Calculated properties

r2SCAN meta-GGA predicts that CaSF in I4/mmm has an electron mass (in the ab plane) of 1.3 m_e and an electron mass (along c) of 1.2 m_e.
r2SCAN meta-GGA gives Ir9Ru2Fe in P4/mmm a nearest neighbours (Ru–Ir) of 2.68 Å, a nearest neighbours (Fe–Ir) of 2.70 Å and a nearest neighbours (Ir–Ir) of 2.70 Å.
r2SCAN meta-GGA gives CuBa2TlO5 in P4/mmm a unscreened plasma energy of free electrons of 2.25 eV, a sunlight absorbed by an opaque piece of 75 %, a daylight through a 10 nm film of 83 % and a mean interband ε2 from 800 to 2500 nm of 5.5.
r2SCAN meta-GGA gives CaPd2Zn10 in Fmmm an interband ε2 (0.5 eV) of 167, an interband ε2 (0.75 eV) of 78, an interband ε2 (1 eV) of 49, an interband ε2 (1.25 eV) of 29, an interband ε2 (1.5 eV) of 19 and an interband ε2 (2 eV) of 12.